First-principles data

(CH3)3CNH2(ads) → CH3C(CH2)(CH3)NH2(ads) + H(ads) on Ir(111) at a CO precoverage of 7.8 nm⁻², lateral cell area: 1.03 nm²
functional: rev-vdW-DF2
remark: the layer rearranges into a higher form than its reference, and a lower one may exist
length of the breaking C-H bond in the transition state: 1.60 Å
modulus of the imaginary harmonic frequency of the transition structure on a rigid slab: 834 cm⁻¹
net Bader charge on the adsorbate in the activated complex: 0.28 e
ZPE difference between transition state and initial state: -0.13 eV